Simulation summary

Compound; System; Functional; Remark; Result
Al substituting for Ni at the Σ3 (111)[1-10] symmetric tilt grain boundary in NiAl with the CsCl structure; one antisite atom per 0.57 nm²; r2SCAN; "not checked against measurements; a lower, rearranged form isn't counted"; "Rice-Wang change in cleavage energy per antisite atom, negative when the antisite atom embrittles, with the atom at its minimum-energy site on either fracture surface -1.20 eV; ΔW_sep, antisite at its most stable fracture-surface site (either surface), per unit area -0.34 J/m2; surface segregation energy E_seg^surf relative to the antisite in bulk NiAl, antisite at its most stable site on either fracture surface (negative if bound) -1.90 eV"
W substituting for Si at the (103)[010] symmetric tilt grain boundary in C11b WSi2; one antisite atom per 1.00 nm²; r2SCAN; not checked against measurements; "Rice-Wang change in cleavage energy per antisite atom, negative when the antisite atom embrittles, with the atom at its minimum-energy site on either fracture surface -0.81 eV; ΔW_sep, antisite at its most stable fracture-surface site (either surface), per unit area -0.13 J/m2; surface segregation energy E_seg^surf relative to the antisite in bulk WSi2, antisite at its most stable site on either fracture surface (negative if bound) -2.77 eV"
Co on the Si site at the Σ11 (113)[1-10] symmetric tilt grain boundary in fluorite CoSi2; one antisite atom per 0.94 nm²; r2SCAN; "not checked against measurements; the host has moments that may be an artifact; the fracture surfaces are metastable"; "Rice-Wang change in cleavage energy per antisite atom, negative when the antisite atom embrittles, with the atom at its minimum-energy site on either fracture surface -0.46 eV; ΔW_sep, antisite at its most stable fracture-surface site (either surface), per unit area -0.08 J/m2; surface segregation energy E_seg^surf relative to the antisite in bulk CoSi2, antisite at its most stable site on either fracture surface (negative if bound) -1.36 eV"
Σ5 (310)[001] symmetric tilt coincidence-site-lattice boundary in CsCl-type RuAl with Al occupying the Ru site; one antisite atom per 0.84 nm²; PBEsol; not checked against measurements; Rice-Wang change in cleavage energy per antisite atom, negative when the antisite atom embrittles, with the atom at its minimum-energy site on either fracture surface -1.12 eV